r2SCAN gives trigonal MgZn7S5Se3 (P3m1) a computed smallest direct gap of 2.106 eV. r2SCAN+rVV10 gives tetragonal LiH2N (P-421m) a computed energy gap of 4.25 eV. r2SCAN gives hexagonal CsBC (P63/mmc) a strong-absorption edge at α = 10 × 10⁴ cm⁻¹ of 1.032 eV, a reflectance (589 nm) of 27.94 %, an extinction coefficient at 589 nm of 1.022 and an extinction coefficient at 193 nm of 0.786. BEEF-vdW gives orthorhombic KLaSn2O6 (Imm2) an electron effective mass m* of 0.41 m0. PBEsol predicts that pseudowollastonite-type strontium metasilicate (+3.6% biaxial strain in the (001) plane) (remark: without LO-TO splitting) has a maximum zone-center phonon frequency (no LO-TO splitting) of 1109 cm⁻¹. HSE06 predicts that monoclinic Tl2HfCl2Br4 (C2/m) has a computed energy gap of 4.23 eV. PBEsol predicts that trigonal Lu2ZrN3 (P-3m1) (remark: without LO-TO splitting) has a maximum zone-center phonon frequency (no LO-TO splitting) of 544 cm⁻¹. r2SCAN+D3(BJ) predicts that BaMgZnGa2 (I-4m2) (+2% uniaxial strain along [110], other dimensions held) has a near-Fermi-level density of states (DOS, window half-width ≈ 0.2 eV) of 0.416 states/eV per atom, an energy relative to the unstrained structure of 2.524 meV/atom and a uniaxial tensile stress (negative in compression) of 1.685 GPa. PBEsol gives tetragonal PdCd2 (I4/mcm) an incompressibility of 68 GPa. HSE06 gives monoclinic Ag2CdGeTe3Se (Cm) (remark: doubtful: it includes the strain energy of another functional's geometry) an alloy formation enthalpy from the I-42m parent compounds Ag2CdGeTe4 and Ag2CdGeSe4 of 6.698 meV/atom. r2SCAN predicts that rhombohedral V2W3 (R-3m) has a ρ(300 K) of 6.3 μΩ·cm. LDA gives normal spinel Mg2SnO4 (Fd-3m) (remark: doubtful: it includes the strain energy of another functional's geometry) an E_f of -2.58 eV per atom. PBEsol gives tetragonal In4P2AsSb (P-42m) a shear modulus (VRH average) of 25.75 GPa, a modulus of elasticity (Hill average) of 66.97 GPa, a stiffness matrix element C11 of 78.33 GPa, a stiffness matrix element C12 of 44.62 GPa, a stiffness matrix element C13 of 44.37 GPa and a stiffness matrix element C33 of 79.99 GPa. r2SCAN+rVV10 gives rhombohedral Pb2Ge2SeTe3 (R-3m) a computed smallest direct gap of 0.425 eV. PBEsol predicts that In3Al2Sb2As3 (R3m) (+2% uniaxial strain along [1-100], other dimensions held) has a wavenumber of the lowest-lying optical phonon at the Brillouin zone centre (negative if imaginary) of 28.68 cm⁻¹. HSE06 gives hexagonal TaCu2 (P63/mmc) an E_f of 0.31 eV per atom. N12 gives Ta4NbVC3 (P3m1) a mean atomic volume of 13.1 A^3/atom. MS-PBEl predicts that rhombohedral MgTiSe3 (R-3) has an electron effective mass m* of 1.10 m0. r2SCAN gives monoclinic Al3BP4 (Cm) a mass per unit volume of 2.462 g/cc, an average distance from each atom to its closest neighbor of 2.185 Å, an a-axis length of 13.79 Å, a b-axis length of 3.683 Å, a unit-cell edge length c of 6.448 Å and a ∠(a, c) of the conventional cell of 117.3 °. rev-vdW-DF2 gives Ag2CuAsSe4 (I-4) (remark: doubtful: it includes the strain energy of another functional's geometry) an E_f of -0.04 eV per atom. PBEsol+DMFT predicts that tetragonal molybdenum disilicide (MoSi2) (P4/mmm) has a largest persistent d-electron local moment in the paramagnet of 0.131 Bohr magnetons, a largest equal-time local magnetic moment of any d shell of 1.701 Bohr magnetons and a ratio of the quasiparticle effective mass to the band mass of 1.094. LDA predicts that tetragonal NbCo4Al5 (P4/mmm) has a mean atomic volume of 12.0 A^3/atom. HSE06 gives orthorhombic Ga2AlAsP4 (Amm2) a mean atomic volume of 21.0 A^3/atom. r2SCAN predicts that orthorhombic K2Ag2TiS4 (C222) has a static dielectric constant κ of 12.1.